Q: What does DD-PBE0 on HSE06 geometries give for an O vacancy adjacent to substitutional F on the O site in α-quartz SiO2 in P3221 (charge 0, spin 1/2, about C1 symmetry, nucleus: O with 2 Si at 1.62 to 1.65 Å, 1.65 Å from the atom with the most spin, the higher in isotropic coupling's size of 2 such)?
A: The isotropic ¹⁷O hyperfine coupling a is -14.1 MHz, the axial ¹⁷O hyperfine coupling b (A∥ = a + 2b) is -9.32 MHz, the quadrupole coupling eQVzz/h of ¹⁷O is -5.43 MHz and the net spin on the atom (in its Voronoi cell) is 0.053 electrons.

Q: What does PBEsol on HSE06 geometries give for an O vacancy adjacent to substitutional Al on the Hf site in baddeleyite-type HfO2 (charge 0, spin 1/2, on the O site with 3 Hf at a mean 2.08 Å, about C1 symmetry, nucleus: O with 3 Hf at 2.05 to 2.13 Å, 4.51 Å from the atom with the most spin)?
A: The isotropic ¹⁷O hyperfine coupling a is -11.8 MHz, the axial ¹⁷O hyperfine coupling b (A∥ = a + 2b) is -3.97 MHz, the quadrupole coupling eQVzz/h of ¹⁷O is 1.72 MHz and the net spin on the atom (in its Voronoi cell) is 0.056 electrons.